{"formula": "trigonal MgHg5Te6", "sg": "P3m1, #156", "case": "+1.5% uniaxial strain along [11-20]", "xc": "PBEsol", "strain energy [meV/atom]": 0.775, "uniaxial stress σ (positive in tension) [GPa]": 0.509}
{"formula": "monoclinic YSc2Al2N5", "sg": "C2/m, #12", "case": "+1% biaxial strain in the (001) plane", "xc": "PET-OMat-S (machine-learned potential)", "strain energy [meV/atom]": 2.939, "⟨σ_∥⟩ (tension positive) [GPa]": 4.207}
{"formula": "Rh2CoPb", "sg": "I4/mmm", "case": "+1.5% shear strain between [001] and [100]", "xc": "PET-OMat-S (machine-learned potential)", "strain energy [meV/atom]": 0.717, "τ_shear [GPa]": 0.969}
{"formula": "monoclinic Sr2Cu2ZrSe5", "sg": "C2/m, #12", "case": "+3% uniaxial strain along [010], other dimensions held", "xc": "SevenNet-l3i5 (machine-learned potential)", "strain energy [meV/atom]": 6.782, "uniaxial stress σ (positive in tension) [GPa]": 2.964}
{"formula": "cubic TaZn7", "sg": "Fm-3m, #225", "case": "+3% uniaxial strain along [111], other dimensions held", "xc": "PBEsol", "remark": "doubtful", "strain energy [meV/atom]": 5.360}
{"formula": "Cs2PbTe2", "sg": "Ibam", "case": "-2.4% biaxial strain in the (001) plane", "xc": "PBEsol", "strain energy [meV/atom]": 5.317, "⟨σ_∥⟩ (tension positive) [GPa]": -0.749}
{"formula": "α-MoO3", "case": "+0.8% biaxial strain in the (100) plane", "xc": "r2SCAN+rVV10", "strain energy [meV/atom]": 1.049, "⟨σ_∥⟩ (tension positive) [GPa]": 1.843}
{"formula": "chalcopyrite AgGaSe2", "case": "+1.5% shear strain between [110] and [001]", "xc": "PBEsol", "strain energy [meV/atom]": 0.399, "τ_shear [GPa]": 0.347}
{"formula": "Ge2SeTe", "sg": "Cm", "case": "+3% biaxial strain in the (001) plane", "xc": "SevenNet-0 (machine-learned potential)", "strain energy [meV/atom]": 5.299, "⟨σ_∥⟩ (tension positive) [GPa]": 0.996}